First-principles data

| Compound | Space group | System | Functional | Remark | Result |
|---|---|---|---|---|---|
| Mo(110)-(2×1) with 0.5 ML of O in threefold hollow sites | - | surface Mo atom (bonded to 2 O and 10 Mo, and to O of the adsorbate; 1.1 Å below the adsorbate-free surface's top heavy atom) beside intact adsorbed Hf(OMe)4, coverage 0.89 per nm² | RPBE ΔSCF on r²SCAN+rVV10 geometries | its lab check passed, but had no case like this | core-level Mo 3d5/2 binding energy (from the Fermi level, calibrated to one measured line) 228.28 eV; core-level Mo 3d5/2 binding-energy shift (relative to the substrate's own line) 0.38 eV |
| amorphous SiO2 with 4.1 OH per 100 Å² of surface | - | reaction O-H* + RuCp2 → O-Ru(C5H5)* + CpH (RuCp2 = bis(cyclopentadienyl)ruthenium) at a full inhibitor layer of butylphosphonic acid (bound by BuPO3H2 + OH* → PC4H10O3* + H2O; 3.4 per nm²), less one molecule per cell,, 1.45 nm² cell | r²SCAN+rVV10 | not checked against measurements; an unconfirmed saddle; one patch of a glass that a learned potential made; the slab has a lower form | transition-state energy (relative to the separated reactants) 1.41 eV; activation barrier (from the adsorbed state) 2.31 eV; shift of the transition-state energy by the inhibitor (inhibited less uninhibited surface, each at its best site) 0.83 eV |
| wolfram (W) | #229 | I interstitial migration, under 1 bar each of HI and H2, as if the solution stayed dilute and no compound formed | PBEsol + harmonic transition-state theory on rescaled r²SCAN geometries and vibrations | not checked against measurements; the small cell strains the interstitial, raising its energy; the small cell strains the saddle, raising its energy | log10 of the permeability in atoms/(m s) (100 °C) -176.6; log10 of the permeability in atoms/(m s) (400 °C) -90.6; log10 of the permeability in atoms/(m s) (800 °C) -50.6 |
| bare θ-TaN(0001), ending in Ta | - | surface Ta atom (bonded to 3 N; level with the surface's top heavy atom; one of 12 alike) | RPBE ΔSCF on r²SCAN+rVV10 geometries | its lab check passed, but had no case like this; its calibration, in a metal, may not carry over | core-level Ta 4f7/2 binding energy (from the Fermi level, calibrated to one measured line) 22.57 eV |
| pristine RuAl (110) facet | - | C atom (bonded to 2 C and 2 Co) of intact adsorbed dicobalt hexacarbonyl tert-butylacetylene, coverage 1.00 per nm² | RPBE ΔSCF on r²SCAN+rVV10 geometries | not checked against measurements; at best metastable, as a reacted form is lower | core-level C 1s binding-energy shift (relative to C bonded to 2 C and 2 Co in gaseous CCTBA, after adding the adsorbate-free surface's work function) -1.91 eV |
| 0.25 ML O(hcp)/Ru(0001)-(2×2) | - | C atom (bonded to 2 H and C, and to Ru of the surface; one of 2 alike) of intact adsorbed C2H4, coverage 0.99 per nm² | r²SCAN on r²SCAN+rVV10 geometries | - | Bader charge of C (ground state) -0.18 e; Bader charge of C (with the core hole, counting its charge) -1.23 e; adsorbate's gain of Bader electrons with the core hole (which overstates the charge transfer) 0.73 |
| InGaZnO4 in a low-density amorphous state at 5.53 g/cm³ | - | O atom (bonded to 2 In, 1 Ga and 1 Zn at 1.81 to 2.37 Å), defect-free, quenched sample 8 | LAK on r²SCAN geometries | such values missed their lab check; a learned potential made the glass | quadrupole coupling C_Q of ¹⁷O 2.31 MHz |
| polar Pca2₁ HfO2 containing Al on 6.25% of cation sites together with compensating O-site vacancies on 1.56% of O sites | - | (001) film at -2% biaxial strain, one quasi-random Hf30Al2O63 cell, single domain, axis 1 the long one and 3 along the polarization as counted from fluorite | LDA | not checked against measurements | elastic constant C44 78 GPa; elastic constant C55 84 GPa; elastic constant C66 131 GPa |